Relaxed structures from a DFT study of vanadium (V, which isn't a vacancy) on Al's site in InAl7N8 (Cm)

They can include metastable forms and reference structures, such as a clean host or a free molecule. Learned potentials proposed many of the starting structures, and made any amorphous part.

A periodic cell (Al27In4N32V, charge -3, atomic moments summing to 3.6 μB), relaxed in r2SCAN with forces of up to 0.17 eV/Å left:
64
Lattice="-5.0701 6.3149 5.4776 5.0701 6.3149 -5.4776 -5.1002 6.3149 -5.4806" pbc="T T T"
Al -0.029 11.056 -8.216
N -0.743 9.478 -7.476
Al -2.636 9.492 -7.325
Al -2.531 12.632 -7.279
N -0.628 12.614 -7.274
Al -2.64 15.802 -7.285
N -3.239 9.711 -5.595
N 1.887 6.305 -5.471
In -0.119 9.445 -5.477
N 2.027 9.474 -5.497
In -5.067 12.609 -5.474
In -4.941 6.442 -5.409
Al -5.094 9.435 -5.432
Al -0.016 12.623 -5.444
N -2.963 12.66 -5.443
Al -5.103 15.819 -5.434
N -3.163 15.761 -5.422
N -0.524 7.737 -4.457
Al 2.403 7.9 -4.511
N -5.772 10.931 -4.475
Al -2.547 11.039 -4.521
N -0.668 11.178 -4.453
Al -2.526 14.215 -4.517
N -5.739 14.326 -4.484
N -5.729 17.305 -4.487
V -2.737 7.761 -4.406
N -5.938 8.078 -4.414
N -3.198 4.668 -2.692
Al -0.006 4.748 -2.717
N 1.903 4.79 -2.744
Al -5.122 7.913 -2.731
Al -0.043 7.868 -2.715
N 1.871 7.876 -2.654
Al -5.101 11.022 -2.743
N -3.19 11.064 -2.705
Al -0.012 11.077 -2.711
Al -5.086 14.234 -2.74
N -3.172 14.219 -2.716
N -3.312 7.98 -2.34
Al -2.617 6.332 -1.888
N -0.714 6.298 -1.933
N -5.835 9.498 -1.942
Al -7.557 12.596 -1.94
N -5.634 12.633 -1.889
N -0.7 12.63 -1.916
Al -2.515 3.143 -1.809
N -0.601 3.148 -1.822
Al -2.485 9.504 -1.814
N -0.559 9.487 -1.797
Al -2.591 12.634 -1.804
N -7.917 12.364 -0.224
N -3.141 6.295 0.028
In -5.017 9.451 -0.027
Al -5.175 12.599 0.016
N -2.916 9.521 0.052
Al -2.547 4.702 0.912
Al -2.518 7.9 0.92
Al -2.504 11.103 0.949
N -5.715 7.779 1.017
Al -7.585 11.06 0.974
N -5.702 11.102 1.025
N -3.185 4.714 2.689
N -3.165 7.88 2.721
Al -5.079 7.868 2.775

A periodic cell (Al27In4N32V, charge -1, atomic moments summing to 2.5 μB), relaxed in r2SCAN with forces of up to 0.18 eV/Å left:
64
Lattice="-5.0701 6.3149 5.4776 5.0701 6.3149 -5.4776 -5.1002 6.3149 -5.4806" pbc="T T T"
Al -0.036 11.037 -8.2
N -0.742 9.473 -7.443
Al -2.64 9.497 -7.334
Al -2.529 12.621 -7.289
N -0.619 12.613 -7.282
Al -2.638 15.791 -7.291
N -3.265 9.634 -5.571
Al -0.029 6.294 -5.455
N 1.932 6.312 -5.465
In -0.038 9.45 -5.469
N 2.1 9.468 -5.478
In -5.08 12.621 -5.477
N -2.977 12.641 -5.456
Al -0.042 12.623 -5.436
Al -5.121 15.788 -5.433
N -3.175 15.769 -5.439
N -0.544 7.74 -4.462
Al 2.534 7.889 -4.524
N -5.736 8.01 -4.464
V -2.588 7.995 -4.45
N -5.783 10.947 -4.462
Al -2.553 11.023 -4.518
N -0.668 11.161 -4.465
Al -2.545 14.208 -4.52
N -5.755 14.315 -4.465
N -5.743 17.269 -4.467
N -3.19 4.721 -2.713
Al -0.023 4.759 -2.736
N 1.89 4.779 -2.745
Al -5.135 7.911 -2.688
Al -0.004 7.871 -2.715
N 1.918 7.873 -2.698
Al -5.111 11.033 -2.729
N -3.204 11.049 -2.705
Al -0.02 11.064 -2.723
Al -5.106 14.225 -2.723
N -3.191 14.227 -2.714
N -3.272 7.902 -2.505
N -5.829 9.487 -1.951
N -0.718 12.631 -1.962
N -0.726 6.311 -1.947
Al -2.518 3.158 -1.83
N -0.608 3.16 -1.839
Al -2.619 6.306 -1.786
Al -2.492 9.47 -1.847
N -0.561 9.472 -1.801
Al -7.583 12.616 -1.849
N -5.662 12.627 -1.834
Al -2.606 12.63 -1.828
N -8.029 12.532 -0.065
Al -0.048 3.186 0.014
In -5.041 9.461 -0.018
N -2.938 9.488 0.018
In -10.115 12.637 -0.014
N -3.164 6.3 0.058
Al -2.533 7.896 0.949
Al -7.607 11.036 0.943
Al -2.52 11.067 0.943
Al -2.553 4.722 0.959
N -5.736 7.785 1.007
N -5.729 11.136 1.001
N -3.185 4.738 2.752
Al -5.091 7.877 2.751
N -3.176 7.878 2.756

A periodic cell (Al27In4N32V, charge +1, atomic moments summing to 0.9 μB), relaxed in r2SCAN:
64
Lattice="-5.0701 6.3149 5.4776 5.0701 6.3149 -5.4776 -5.1002 6.3149 -5.4806" pbc="T T T"
Al -0.032 11.036 -8.199
N -0.734 9.472 -7.438
Al -2.617 9.477 -7.332
Al -2.518 12.63 -7.301
N -0.594 12.63 -7.293
Al -2.623 15.79 -7.303
N -3.182 9.497 -5.451
In 0.003 9.481 -5.492
N 2.108 9.468 -5.465
In -5.084 12.632 -5.481
N -2.976 12.635 -5.472
N -3.166 15.787 -5.45
N 1.917 6.318 -5.447
Al -0.033 12.633 -5.438
Al -5.115 15.785 -5.438
N -0.695 7.769 -4.468
V -2.586 7.891 -4.529
Al 2.542 7.893 -4.519
N -5.74 8.002 -4.466
N -5.757 10.946 -4.465
Al -2.533 11.084 -4.507
N -0.66 11.157 -4.462
Al -2.543 14.209 -4.521
N -5.751 14.319 -4.466
N -5.744 17.26 -4.467
N -3.186 4.718 -2.709
Al -0.014 4.754 -2.72
N 1.9 4.759 -2.711
Al -5.133 7.91 -2.711
N -3.19 7.928 -2.694
Al -0.017 7.872 -2.695
N 1.893 7.877 -2.716
Al -5.1 11.031 -2.725
N -3.183 11.04 -2.71
Al -0.009 11.069 -2.72
Al -5.096 14.227 -2.727
N -3.184 14.229 -2.713
N -0.721 6.313 -1.955
N -5.804 9.474 -1.958
N -0.711 12.63 -1.957
Al -7.57 12.63 -1.868
Al -2.502 3.152 -1.823
N -0.581 3.159 -1.816
Al -2.6 6.293 -1.806
Al -2.484 9.507 -1.803
N -0.574 9.474 -1.814
N -5.661 12.63 -1.819
Al -2.606 12.639 -1.825
Al -0.058 3.168 0.032
N -3.153 6.318 0.03
In -5.069 9.465 -0.005
N -2.959 9.478 0.014
N -8.021 12.618 0
Al -5.091 12.601 0.018
In -0.006 12.625 -0.009
Al -2.535 4.738 0.957
N -5.737 7.783 1.015
Al -2.528 7.897 0.953
Al -7.603 11.014 0.975
Al -2.53 11.053 0.96
N -5.734 11.157 1.012
N -3.168 4.755 2.767
Al -5.086 7.879 2.754
N -3.169 7.877 2.766

A periodic cell (Al27In4N32V, charge +2), relaxed in r2SCAN with forces of up to 0.20 eV/Å left:
64
Lattice="-5.0701 6.3149 5.4776 5.0701 6.3149 -5.4776 -5.1002 6.3149 -5.4806" pbc="T T T"
Al -0.021 10.995 -8.224
N -0.738 9.477 -7.432
Al -2.626 9.473 -7.313
Al -2.574 12.628 -7.307
N -0.592 12.672 -7.321
Al -2.684 15.787 -7.299
N -2.983 6.319 -5.469
Al -5.099 9.513 -5.469
N -3.173 9.477 -5.454
In 0.009 9.471 -5.487
N 2.133 9.46 -5.462
In -5.091 12.634 -5.486
N -2.971 12.629 -5.48
N -3.162 15.792 -5.455
Al -0.034 6.32 -5.439
N 1.926 6.321 -5.445
Al -5.122 15.78 -5.439
Al -2.541 7.902 -4.579
N -0.681 7.788 -4.462
Al 2.484 7.888 -4.514
N -5.754 10.932 -4.459
Al -2.541 11.056 -4.529
N -0.665 11.159 -4.472
Al -2.557 14.209 -4.521
N -5.751 14.317 -4.464
N -5.761 17.259 -4.469
N -5.728 8.004 -4.402
N -3.193 4.716 -2.711
Al -0.027 4.758 -2.725
N 1.892 4.759 -2.713
V -5.113 7.905 -2.716
N -3.268 7.923 -2.72
Al -0.034 7.88 -2.722
N 1.889 7.879 -2.709
N -3.184 11.041 -2.716
Al -5.08 11.077 -2.742
Al -0.018 11.072 -2.728
Al -5.104 14.227 -2.721
N -3.193 14.23 -2.715
N -0.74 6.322 -1.963
N -5.784 9.424 -1.995
N -0.722 12.641 -1.963
Al -2.5 3.146 -1.826
N -0.579 3.158 -1.811
Al -2.608 6.27 -1.799
Al -2.488 9.527 -1.804
N -0.586 9.476 -1.815
Al -7.586 12.635 -1.83
N -5.667 12.623 -1.807
Al -2.61 12.647 -1.826
N -3.157 6.311 0.031
In -5.062 9.473 0.027
N -2.962 9.473 0.004
In 0.023 12.595 -0.033
Al -5.088 6.322 0.083
Al -2.532 4.73 0.964
N -5.747 7.789 1.013
Al -2.526 7.894 0.96
Al -7.62 11.053 0.954
Al -2.538 11.054 0.958
N -5.743 11.164 1.003
N -3.165 4.75 2.772
Al -5.081 7.883 2.757
N -3.17 7.876 2.762

A periodic cell (Al27In4N32V, atomic moments summing to 1.8 μB), relaxed in r2SCAN with forces of up to 0.14 eV/Å left:
64
Lattice="-5.0701 6.3149 5.4776 5.0701 6.3149 -5.4776 -5.1002 6.3149 -5.4806" pbc="T T T"
Al -0.033 11.009 -8.197
N -0.74 9.455 -7.441
Al -2.625 9.47 -7.309
Al -2.53 12.608 -7.29
Al -2.655 15.806 -7.296
N -0.624 12.534 -7.238
N -2.973 6.316 -5.474
N 1.911 6.313 -5.452
N -3.166 9.473 -5.454
In -0.011 9.482 -5.49
N 2.096 9.483 -5.475
N -2.989 12.632 -5.46
Al -0.038 6.314 -5.446
Al -0.036 12.612 -5.419
Al -5.126 15.789 -5.434
N -3.179 15.79 -5.443
N -0.651 7.786 -4.471
Al -2.531 7.894 -4.528
Al 2.512 7.9 -4.538
N -5.783 8.021 -4.545
N -5.753 10.951 -4.472
Al -2.553 11.053 -4.52
Al -2.551 14.21 -4.523
N -5.76 14.32 -4.466
N -5.756 17.263 -4.464
N -0.679 11.151 -4.448
N -3.188 4.716 -2.715
N 1.891 4.747 -2.717
Al -0.019 4.754 -2.729
V -5.141 7.911 -2.713
N -3.103 7.915 -2.714
Al -0.014 7.873 -2.722
N 1.917 7.874 -2.709
N -3.188 11.035 -2.71
Al -5.1 11.065 -2.731
Al -0.022 11.072 -2.717
Al -5.102 14.224 -2.727
N -3.187 14.227 -2.713
N -0.711 6.31 -1.961
N -0.723 12.634 -1.96
N -5.846 9.556 -1.933
Al -2.503 3.159 -1.827
N -0.584 3.162 -1.829
Al -2.601 6.31 -1.824
Al -2.485 9.479 -1.821
N -0.562 9.476 -1.808
Al -7.588 12.634 -1.83
N -5.668 12.644 -1.818
Al -2.609 12.632 -1.824
Al -0.013 3.182 0.015
N -3.155 6.315 0.03
In 0.006 6.323 -0.008
In -5.071 9.476 -0.002
N -2.962 9.474 0.009
In -10.152 12.629 -0.014
Al -2.533 4.738 0.957
N -5.741 7.784 1.008
Al -2.537 7.893 0.957
Al -7.617 11.053 0.955
Al -2.535 11.053 0.956
N -5.74 11.163 1.009
N -3.184 4.765 2.763
Al -5.091 7.879 2.753
N -3.179 7.876 2.765

A periodic cell (Al27In4N32V, charge -2, atomic moments summing to 3 μB), relaxed in r2SCAN with forces of up to 0.19 eV/Å left:
64
Lattice="-5.0701 6.3149 5.4776 5.0701 6.3149 -5.4776 -5.1002 6.3149 -5.4806" pbc="T T T"
Al -0.03 11.046 -8.223
N -0.735 9.45 -7.466
Al -2.615 9.476 -7.323
Al -2.556 12.591 -7.277
Al -2.666 15.809 -7.313
N -0.716 12.377 -7.147
Al -5.12 9.505 -5.453
N -3.153 9.482 -5.464
In -0.038 9.528 -5.507
N 2.06 9.505 -5.477
N 1.902 6.316 -5.446
N -3.023 12.638 -5.442
Al -0.04 12.659 -5.436
Al -5.13 15.797 -5.442
N -3.19 15.782 -5.441
In -5.056 6.376 -5.317
N -5.849 8.109 -4.564
N -0.617 7.788 -4.514
Al -2.502 7.892 -4.532
Al 2.505 7.919 -4.53
N -5.746 10.984 -4.493
Al -2.551 11.065 -4.509
Al -2.562 14.209 -4.506
N -5.756 14.323 -4.472
N -5.783 17.233 -4.477
N -0.682 11.178 -4.414
Al -0.028 4.729 -2.767
N -3.166 4.698 -2.728
N 1.87 4.737 -2.724
N -2.938 7.943 -2.733
Al -0.044 7.872 -2.743
N 1.882 7.863 -2.701
Al -5.11 11.066 -2.741
N -3.183 11.054 -2.7
Al -0.024 11.099 -2.686
Al -5.099 14.224 -2.731
N -3.188 14.226 -2.694
V -5.051 7.773 -2.621
N -0.709 6.287 -1.994
N -5.927 9.635 -1.997
Al -2.618 6.329 -1.853
N -0.694 12.636 -1.869
Al -2.5 3.162 -1.815
N -0.584 3.173 -1.821
Al -2.472 9.483 -1.819
N -0.544 9.485 -1.809
Al -7.587 12.63 -1.838
Al -2.582 12.638 -1.795
N -5.668 12.658 -1.841
In -5.064 9.34 -0.135
N -3.134 6.312 0.034
In -0.015 6.337 -0.042
N -2.94 9.486 0.011
N -7.998 12.625 -0.011
Al -5.108 12.603 0.01
Al -2.537 7.904 0.946
Al -7.585 11.038 0.937
Al -2.528 4.74 0.955
N -5.708 11.1 0.959
Al -2.551 11.053 0.952
N -5.777 7.77 1.085
N -3.202 4.783 2.748
Al -5.098 7.873 2.798
N -3.178 7.879 2.761

A periodic cell (Al27In4N32V, charge -1, atomic moments summing to 2.4 μB), relaxed in r2SCAN with forces of up to 0.16 eV/Å left:
64
Lattice="-5.0701 6.3149 5.4776 5.0701 6.3149 -5.4776 -5.1002 6.3149 -5.4806" pbc="T T T"
Al -0.033 10.989 -8.201
N -0.743 9.44 -7.442
Al -2.625 9.469 -7.311
Al -2.538 12.599 -7.291
Al -2.679 15.818 -7.3
N -0.656 12.448 -7.219
In -5.082 6.343 -5.456
N -2.966 6.313 -5.475
Al -0.033 6.299 -5.454
N -3.159 9.478 -5.458
In -0.015 9.498 -5.488
N 2.09 9.488 -5.469
N -3 12.635 -5.459
N 1.915 6.316 -5.448
Al -5.117 9.489 -5.449
Al -0.033 12.648 -5.446
Al -5.134 15.796 -5.438
N -3.193 15.787 -5.437
N -0.638 7.783 -4.49
Al -2.518 7.894 -4.533
Al 2.534 7.908 -4.524
N -5.782 8.042 -4.531
N -5.748 10.968 -4.489
Al -2.549 11.059 -4.52
Al -2.559 14.21 -4.516
N -5.756 14.322 -4.468
N -5.755 17.265 -4.466
N -0.678 11.169 -4.446
Al -0.02 4.736 -2.751
N -3.181 4.713 -2.718
N 1.886 4.739 -2.72
N -3.03 7.91 -2.728
Al -0.025 7.871 -2.734
N 1.9 7.871 -2.703
N -3.191 11.038 -2.709
Al -5.112 11.076 -2.742
Al -0.03 11.085 -2.715
Al -5.102 14.222 -2.728
N -3.192 14.228 -2.703
V -5.104 7.891 -2.573
N -0.702 6.296 -1.981
N -5.924 9.644 -1.963
N -0.722 12.634 -1.936
Al -2.5 3.161 -1.818
N -0.583 3.165 -1.822
Al -2.594 6.318 -1.829
Al -2.485 9.468 -1.823
N -0.557 9.481 -1.813
Al -7.592 12.633 -1.831
Al -2.605 12.632 -1.816
N -5.672 12.657 -1.826
In -5.064 9.395 -0.089
N -3.137 6.312 0.033
In 0.001 6.332 -0.029
N -2.936 9.485 0.013
Al -7.599 11.043 0.945
Al -2.529 4.741 0.96
N -5.767 7.777 1.05
Al -2.535 7.899 0.952
N -5.72 11.125 0.98
Al -2.537 11.055 0.956
N -3.204 4.782 2.754
Al -5.098 7.879 2.767
N -3.182 7.878 2.763

A periodic cell (Al27In4N32V, charge +1, atomic moments summing to 0.9 μB), relaxed in r2SCAN:
64
Lattice="-5.0701 6.3149 5.4776 5.0701 6.3149 -5.4776 -5.1002 6.3149 -5.4806" pbc="T T T"
Al -0.025 11 -8.22
N -0.739 9.469 -7.439
Al -2.625 9.473 -7.314
Al -2.549 12.622 -7.305
N -0.59 12.604 -7.282
Al -2.673 15.797 -7.305
N -2.984 6.32 -5.477
Al -0.039 6.319 -5.45
N 1.915 6.319 -5.455
Al -5.106 9.512 -5.472
N -3.17 9.477 -5.457
In -0.004 9.479 -5.489
N 2.108 9.476 -5.473
N -2.977 12.631 -5.478
N -3.172 15.791 -5.455
Al -0.025 12.628 -5.408
Al -5.125 15.788 -5.445
Al -2.54 7.896 -4.555
N -0.669 7.788 -4.472
Al 2.495 7.897 -4.533
N -5.764 8.032 -4.473
N -5.751 10.953 -4.476
Al -2.546 11.055 -4.53
N -0.671 11.159 -4.464
Al -2.552 14.211 -4.527
N -5.756 14.322 -4.472
N -5.76 17.264 -4.474
N -3.189 4.714 -2.721
Al -0.021 4.756 -2.735
N 1.896 4.757 -2.72
V -5.128 7.905 -2.718
N -3.189 7.911 -2.719
Al -0.024 7.877 -2.729
N 1.901 7.877 -2.716
N -3.187 11.037 -2.718
Al -5.091 11.076 -2.746
Al -0.023 11.075 -2.725
Al -5.104 14.228 -2.73
N -3.19 14.229 -2.72
N -0.726 6.317 -1.971
N -5.825 9.494 -1.986
N -0.723 12.642 -1.96
Al -2.502 3.153 -1.831
N -0.581 3.163 -1.825
Al -2.602 6.287 -1.817
Al -2.491 9.498 -1.816
N -0.578 9.475 -1.82
Al -7.592 12.634 -1.836
N -5.671 12.636 -1.821
Al -2.611 12.64 -1.831
N -3.155 6.315 0.026
In 0.01 6.328 -0.019
In -5.071 9.473 -0.002
N -2.968 9.475 0.001
Al -7.619 11.053 0.945
Al -2.538 11.056 0.949
Al -2.531 4.737 0.954
N -5.742 7.79 1.007
Al -2.532 7.896 0.953
N -5.74 11.16 0.995
N -3.178 4.758 2.76
Al -5.086 7.884 2.752
N -3.174 7.879 2.759
In -5.057 6.308 5.458

A periodic cell (Al27In4N32V, charge -2, atomic moments summing to 3 μB), relaxed in r2SCAN with forces of up to 0.22 eV/Å left:
64
Lattice="-5.0701 6.3149 5.4776 5.0701 6.3149 -5.4776 -5.1002 6.3149 -5.4806" pbc="T T T"
Al -0.043 11.036 -8.194
N -0.751 9.47 -7.448
Al -2.65 9.49 -7.34
Al -2.54 12.613 -7.276
N -0.639 12.604 -7.277
Al -2.655 15.804 -7.277
N -3.283 9.636 -5.607
In -5.029 6.342 -5.486
N 1.945 6.31 -5.471
In -0.056 9.444 -5.463
N 2.096 9.461 -5.482
In -5.066 12.612 -5.468
N -2.962 12.621 -5.435
Al -0.025 12.624 -5.446
Al -5.106 15.799 -5.424
N -3.165 15.778 -5.417
N -0.473 7.72 -4.466
Al 2.516 7.889 -4.514
N -5.755 8.012 -4.454
N -5.785 10.938 -4.464
Al -2.545 10.967 -4.507
N -0.659 11.171 -4.471
Al -2.54 14.205 -4.523
N -5.748 14.315 -4.47
N -5.738 17.279 -4.464
V -2.549 7.955 -4.321
N 1.889 4.781 -2.755
N -3.208 4.699 -2.702
Al -0.022 4.761 -2.738
Al -5.164 7.913 -2.672
Al -0.012 7.871 -2.716
N 1.919 7.874 -2.677
Al -5.12 11.032 -2.729
N -3.22 11.073 -2.698
Al -0.022 11.065 -2.727
Al -5.108 14.225 -2.725
N -3.193 14.229 -2.718
N -3.346 7.925 -2.391
N -0.72 12.636 -1.965
Al -2.612 6.324 -1.852
N -0.708 6.308 -1.931
N -5.854 9.499 -1.943
Al -2.485 9.477 -1.881
Al -7.595 12.62 -1.871
Al -2.523 3.156 -1.829
N -0.614 3.155 -1.848
N -0.543 9.48 -1.785
N -5.67 12.63 -1.845
Al -2.605 12.637 -1.832
N -8.044 12.517 -0.12
Al -0.04 3.175 0.01
N -3.146 6.29 0.041
In -5.026 9.463 -0.03
N -2.921 9.505 0.007
Al -5.094 12.599 0.015
Al -2.554 4.716 0.943
Al -2.527 7.9 0.918
Al -2.511 11.072 0.94
N -5.728 7.787 0.996
Al -7.604 11.099 0.96
N -5.722 11.129 0.997
N -3.189 4.736 2.73
Al -5.09 7.878 2.741
N -3.178 7.88 2.722

A periodic cell (Al55In8N64V, charge +2), relaxed in r2SCAN:
128
Lattice="-10.1702 -6.3149 -0.003 10.1702 -6.3149 0.003 0.0301 -6.3149 10.9582" pbc="T T T"
N -2.962 -9.468 0.007
Al -0.103 -9.472 0.031
N 1.943 -9.518 0.047
Al -5.1 -6.353 0.006
N -8.056 -6.264 0.038
N -3.178 -6.307 0.031
N 2.12 -6.323 0.008
Al 5.067 -6.305 0.037
N 7.021 -6.32 0.031
N -2.974 -3.168 0.013
Al -0.025 -3.167 0.034
N 1.928 -3.15 0.028
V 2.512 -11.055 0.957
Al -2.561 -11.049 0.96
N -0.664 -10.943 1.016
N -0.657 -8.002 1.016
Al -7.62 -7.938 0.989
Al -2.541 -7.891 0.961
Al 2.567 -7.852 0.99
Al 7.63 -7.899 0.967
N -5.757 -7.771 1.014
N 4.432 -7.786 1.021
N -5.848 -4.841 1.017
N 4.429 -4.845 1.02
Al -2.529 -4.738 0.96
Al 2.551 -4.739 0.959
N -0.659 -4.627 1.017
N -0.653 -1.701 1.02
N 1.925 -11.043 2.718
N -3.172 -11.069 2.767
Al 5.077 -11.062 2.814
Al -0.068 -11.038 2.761
N -8.266 -7.92 2.769
Al -5.088 -7.881 2.761
N -3.178 -7.875 2.762
Al -0.012 -7.907 2.761
N 1.908 -7.91 2.767
Al 5.09 -7.864 2.766
N 6.997 -7.877 2.769
N -3.2 -4.753 2.754
Al 5.081 -4.754 2.763
Al -0.007 -4.721 2.76
N 1.909 -4.72 2.763
Al -0.013 -1.607 2.766
N -0.704 -9.473 3.523
N -5.797 -6.314 3.521
N 4.376 -6.314 3.527
N -0.714 -3.163 3.523
Al 2.502 -12.683 3.683
Al -2.498 -12.631 3.661
N -0.565 -12.63 3.663
Al -7.576 -9.489 3.664
N -5.657 -9.471 3.663
Al -2.603 -9.471 3.659
N 4.513 -9.466 3.667
Al 7.572 -9.472 3.661
Al 2.614 -9.42 3.68
Al -2.494 -6.317 3.656
N -0.574 -6.317 3.663
Al 2.489 -6.304 3.664
In -5.057 -12.63 5.478
N -2.947 -12.631 5.487
Al -0.013 -12.632 5.523
N 1.943 -12.627 5.505
N -8.039 -9.47 5.487
Al -5.088 -9.474 5.515
N -3.137 -9.473 5.507
In 0.015 -9.472 5.485
N 2.129 -9.479 5.483
Al 5.085 -9.472 5.532
N 7.028 -9.473 5.508
In -5.059 -6.317 5.486
N -2.951 -6.315 5.483
Al -0.011 -6.314 5.516
N 1.944 -6.318 5.509
In 0.019 -3.161 5.476
Al -2.52 -14.208 6.435
Al 2.564 -14.211 6.438
Al -7.606 -11.051 6.419
Al -2.52 -11.053 6.435
Al 2.568 -11.05 6.442
Al 7.648 -11.053 6.437
Al -2.521 -7.893 6.434
Al 2.56 -7.896 6.436
N -0.641 -14.1 6.495
N -0.641 -11.166 6.496
N -5.73 -10.94 6.492
N 4.443 -10.939 6.497
N -5.73 -8.009 6.492
N 4.436 -8.004 6.496
N -0.642 -7.78 6.494
N -0.645 -4.848 6.492
N -3.166 -14.223 8.244
Al 0.002 -14.189 8.235
N -8.251 -11.069 8.238
Al 0.005 -11.07 8.238
N 1.922 -11.07 8.247
Al -5.071 -11.032 8.226
N -3.165 -11.035 8.244
Al 5.093 -11.036 8.239
N 7.008 -11.034 8.246
Al -5.074 -7.906 8.228
N -3.162 -7.916 8.245
Al 0.004 -7.881 8.232
Al 5.093 -7.919 8.232
Al 0.001 -4.753 8.226
N 1.921 -14.193 8.252
N 1.922 -7.873 8.257
N -0.695 -12.632 9.005
N -5.781 -9.477 9.003
N 4.394 -9.472 9.006
N -0.69 -6.315 8.994
Al -2.487 -15.786 9.125
N -0.555 -15.79 9.145
Al 2.514 -15.792 9.08
Al -7.556 -12.623 9.077
N -5.654 -12.626 9.149
Al -2.58 -12.628 9.127
Al 2.616 -12.627 9.133
Al 7.579 -12.631 9.127
Al -2.473 -9.477 9.127
N -0.555 -9.472 9.148
Al 2.509 -9.478 9.132
N 4.534 -12.634 9.15
In 5.137 -15.755 10.937
In -5.047 -15.789 10.954
In 0.035 -12.625 10.953
In 10.134 -12.64 10.953

A periodic cell (Al55In8N64V, atomic moments summing to 1.8 μB), relaxed in r2SCAN:
128
Lattice="-10.1702 -6.3149 -0.003 10.1702 -6.3149 0.003 0.0301 -6.3149 10.9582" pbc="T T T"
N -2.952 -9.477 0.007
Al -0.037 -9.45 0.024
Al -5.101 -6.332 0.026
N -3.151 -6.323 0.022
In 0.007 -6.312 0.001
N 2.119 -6.295 0.006
Al 5.069 -6.315 0.039
N 7.023 -6.313 0.031
N -2.971 -3.157 0.006
Al -0.023 -3.161 0.04
N 1.929 -3.17 0.029
Al -2.517 -11.052 0.957
V 2.492 -11.036 0.962
N -0.623 -10.934 1.017
N -0.665 -7.999 1.021
Al -7.612 -7.92 0.954
Al -2.537 -7.894 0.959
Al 2.549 -7.863 0.953
Al 7.634 -7.898 0.96
N -5.735 -7.794 1.014
N 4.429 -7.778 1.018
N -5.702 -4.87 1.014
N 4.432 -4.851 1.019
Al -2.544 -4.738 0.955
Al 2.553 -4.734 0.959
N -0.664 -4.623 1.018
N -0.659 -1.694 1.019
N -3.169 -11.07 2.761
Al -0.019 -11.032 2.782
N -8.259 -7.91 2.763
Al -5.091 -7.877 2.758
N -3.179 -7.875 2.766
Al -0.008 -7.91 2.759
N 1.911 -7.91 2.766
Al 5.079 -7.877 2.76
N 6.993 -7.878 2.768
Al -5.089 -4.758 2.765
N -3.174 -4.757 2.769
Al 5.083 -4.755 2.759
Al -0.008 -4.718 2.758
N 1.91 -4.717 2.766
Al -0.007 -1.598 2.759
N 1.882 -11.028 2.868
N -0.716 -9.465 3.529
N -5.794 -6.319 3.527
N 4.38 -6.315 3.527
N -0.706 -3.159 3.526
Al -2.493 -12.634 3.656
N -0.577 -12.636 3.669
Al 2.491 -12.638 3.679
Al -7.574 -9.473 3.653
N -5.652 -9.475 3.665
Al -2.6 -9.47 3.655
Al 2.598 -9.461 3.682
N 4.517 -9.472 3.67
Al 7.575 -9.474 3.656
Al -2.488 -6.316 3.656
N -0.568 -6.314 3.667
Al 2.49 -6.313 3.655
In -5.062 -12.629 5.478
N -2.952 -12.629 5.486
Al -0.007 -12.631 5.519
N 1.944 -12.635 5.52
In -10.146 -9.473 5.476
N -8.034 -9.471 5.483
Al -5.091 -9.472 5.517
N -3.141 -9.473 5.507
In 0.025 -9.471 5.479
N 2.135 -9.465 5.504
Al 5.082 -9.473 5.519
N 7.033 -9.473 5.509
In -5.059 -6.316 5.48
N -2.949 -6.317 5.487
Al -0.005 -6.315 5.517
N 1.949 -6.312 5.507
Al -2.521 -14.207 6.434
Al 2.567 -14.209 6.436
Al -2.52 -11.052 6.435
Al 7.652 -11.054 6.438
Al -7.604 -11.047 6.432
Al 2.564 -11.049 6.439
Al -2.519 -7.893 6.437
Al 2.568 -7.892 6.438
N -0.644 -14.096 6.493
N -0.641 -11.163 6.494
N -5.727 -10.937 6.493
N 4.444 -10.938 6.495
N -5.726 -8.007 6.494
N 4.446 -8.007 6.495
N -0.642 -7.78 6.495
N -0.641 -4.849 6.494
N -3.159 -14.228 8.242
Al 0.009 -14.187 8.232
N 1.923 -14.18 8.232
N -8.244 -11.067 8.24
Al 0.009 -11.068 8.237
N 1.924 -11.066 8.245
Al -5.073 -11.032 8.234
N -3.158 -11.034 8.243
Al 5.093 -11.034 8.237
N 7.008 -11.035 8.245
Al -5.075 -7.911 8.235
N -3.16 -7.911 8.244
Al 0.011 -7.875 8.235
N 1.925 -7.881 8.235
Al 5.099 -7.914 8.235
Al 0.009 -4.753 8.236
N -0.69 -12.629 9.004
N -5.778 -9.472 8.999
N 4.397 -9.472 9.007
N -0.692 -6.314 9.002
Al -2.475 -15.789 9.128
N -0.561 -15.786 9.134
Al 2.503 -15.769 9.113
Al -7.551 -12.641 9.107
N -5.633 -12.633 9.133
Al -2.578 -12.632 9.131
Al 2.609 -12.625 9.134
N 4.532 -12.63 9.147
Al 7.591 -12.63 9.134
Al -2.475 -9.473 9.135
N -0.554 -9.47 9.145
Al 2.505 -9.472 9.135
N 1.925 -15.695 10.936
N -8.017 -12.702 10.921
In -5.035 -15.796 10.954
In -5.057 -9.474 10.955
In 0.042 -6.326 10.953
